β-Ga2O3 (C2/m), Hf on Ga's site next to a vacancy of Ga, charge 0, spin 1, on the Ga site with 4 O at a mean 1.84 Å and the Ga site with 4 O at a mean 1.84 Å, about C2h symmetry, nucleus: O with 2 Ga at 1.98 to 1.99 Å, with the most spin, mean of 2 alike / DFT-HSE06 / principal ¹⁷O hyperfine value (smallest in size): 44.4 MHz / principal ¹⁷O hyperfine value (middle in size): 45.6 MHz / principal ¹⁷O hyperfine value (largest in size): -159 MHz / core-polarization part of the isotropic ¹⁷O hyperfine coupling: 58.2 MHz